DFT results

r²SCAN+rVV10 gives sodium cerium indium sulfide (Na3Ce3InS8) [R-3m, no. 166] a volume of 24.7 Å^3/atom. DFT (r2SCAN) predicts that LaRh3BP [Cmcm, no. 63] has a volume of 16.3 Å^3/atom. r²SCAN+rVV10 predicts that sodium telluride (NaTe6) [C2/c, no. 15] has a volume of 33.2 Å^3/atom. DFT (r2SCAN) predicts that the Ba-Pt-Zn compound BaPtZn3 [Cmcm, no. 63] has a volume of 22.2 Å^3/atom. DFT (r2SCAN) gives Ru5Al6Ge [Immm] a volume of 13.5 Å^3/atom. r²SCAN+U+rVV10 predicts that thallium manganese indium bromide (Tl3MnIn3Br8) [R-3m, no. 166] has a volume of 36.7 Å^3/atom. DFT (r2SCAN) gives K2ScIO6 [R-3m, no. 166] a volume of 14.1 Å^3/atom. DFT (r2SCAN) predicts that MgRh3Ge7 [R-3c] has a volume of 16.5 Å^3/atom.